DFT results

F-43m BP with [C_P] = 1.3×10²¹ cm⁻³ (3.12% of P sites) (neutral dopants arranged periodically, fixed undoped r2SCAN cell, without spin-orbit interaction) was studied in TASK on r2SCAN geometries (remark: not checked against measurements), where its free-hole density normalized to the dopant density (p/N<sub>dop</sub>) equals 1.

Within r2SCAN on r2SCAN+rVV10 geometries, 2H-MoSe2 (P63/mmc) with Zr on 4.17% of the Mo sites (6.7×10²⁰ cm⁻³) (bulk layered crystal, periodic array of neutral dopants, at the undoped r2SCAN+rVV10 lattice, no spin-orbit coupling) (remark: not checked against measurements; one dopant per cell can't show mixed charge states) is found to have a free-hole density normalized to the dopant density (p/N<sub>dop</sub>) of 2.